compound  symmetry  case  functional  remark  result
TaSn₂(0001) slab  P6₂22, no. 180  7.4 Å film  r2SCAN  -  density of states within about 0.2 eV of the Fermi energy 1.052 states/eV per atom
W₂GeSi₃(010) slab  P2₁/m, no. 11  9.1 Å film  r2SCAN+SOC  doubtful  density of states within about 0.2 eV of the Fermi energy 0.480 states/eV per atom
Sr₂Cu(100) slab  I4/mcm, no. 140  11.4 Å film  N12  -  density of states within about 0.2 eV of the Fermi energy 0.822 states/eV per atom
La₄Cu₂O  I4/mmm, no. 139  -  r2SCAN+rVV10  -  density of states within about 0.2 eV of the Fermi energy 0.803 states/eV per atom
Sc₂RuCo(110) slab  P4/mmm, no. 123  6.6 Å film  r2SCAN  -  density of states within about 0.2 eV of the Fermi energy 1.033 states/eV per atom
SrMgPdGe2  I-4m2  (100) surface, 6.4 Å film  HSE06  doubtful  density of states within about 0.2 eV of the Fermi energy 0.378 states/eV per atom
Heusler ScPd₂Al  -  -  r2SCAN  -  density of states within about 0.2 eV of the Fermi energy 0.452 states/eV per atom; average electron speed at the Fermi level 6.748 10⁵ m/s
NpPd2Ge2  I4/mmm  (100) surface, 6.2 Å film  r2SCAN  -  density of states within about 0.2 eV of the Fermi energy 0.575 states/eV per atom; spin polarisation of the electronic states near the Fermi level 14.35 %; maximum spin magnetic moment on a single atom 4.133 Bohr magnetons
Nb₂Pt  -  (101) surface slab, about 12 Å thick  PBEsol  -  density of states within about 0.2 eV of the Fermi energy 1.145 states/eV per atom
LaCo₂Ga₅(100) slab  Immm, no. 71  6.0 Å film  PBEsol  -  density of states within about 0.2 eV of the Fermi energy 0.750 states/eV per atom
Li  -  (0001) surface slab, about 15 Å thick  HSE06  -  density of states within about 0.2 eV of the Fermi energy 0.418 states/eV per atom
SnSi₄C₂Ge₃  Imm2, no. 44  -  LDA  doubtful  density of states within about 0.2 eV of the Fermi energy 0.132 states/eV per atom
CaPtH4  -  (001) film, about 10 Å thick (on the ordered crystal's own axes), with Br for the outermost H  PBEsol  -  density of states within about 0.2 eV of the Fermi energy 0.212 states/eV per atom
Au₄Ag(110) slab  C2/m, no. 12  3.4 Å film  rMS-RPBEl  doubtful  density of states within about 0.2 eV of the Fermi energy 0.386 states/eV per atom
BaCuSi  P-6m2  (11-20) surface, 10.3 Å film  TM  -  density of states within about 0.2 eV of the Fermi energy 0.754 states/eV per atom
Y₅CuGa₄(110) slab  P4/mmm, no. 123  7.4 Å film  HISS  -  density of states within about 0.2 eV of the Fermi energy 0.642 states/eV per atom
AgCu  P2₁/m, no. 11  -  r2SCAN  -  density of states within about 0.2 eV of the Fermi energy 0.261 states/eV per atom
In₆Sn(112̄0) slab  R3̄, no. 148  14.0 Å film  HSE06  doubtful  density of states within about 0.2 eV of the Fermi energy 0.330 states/eV per atom
Zr₄GeC₂S(112̄0) slab  P6̄m2, no. 187  8.4 Å film  r2SCAN  -  density of states within about 0.2 eV of the Fermi energy 0.468 states/eV per atom
ZrSnTe₄  P2/m, no. 10  freestanding sheet, 2 layers  rMS-RPBEl  doubtful: the cells may differ in a second way, such as a distortion that only some of them made, so their differences needn't come from the stated change  density of states within about 0.2 eV of the Fermi energy 0.299 states/eV per atom
WSTe(001) slab  F4̄3m, no. 216  15.2 Å film  SCAN+rVV10  -  density of states within about 0.2 eV of the Fermi energy 0.653 states/eV per atom
B1 CdO(001) slab  -  11.8 Å film  PBEsol  -  density of states within about 0.2 eV of the Fermi energy 0.191 states/eV per atom
BaCaZn(110) slab  P4/nmm, no. 129  8.1 Å film  HSE12s  -  density of states within about 0.2 eV of the Fermi energy 0.910 states/eV per atom
Bi₂Pd(110) slab  Fm3̄m, no. 225  9.5 Å film  PBEsol  doubtful  density of states within about 0.2 eV of the Fermi energy 0.547 states/eV per atom